Simulation summary

compound, symmetry, functional, unit-cell parameter a [angstrom], length of lattice vector c [angstrom]
Mg4S3Te, P3m1, GGA-PBEsol, 4.132, 13.48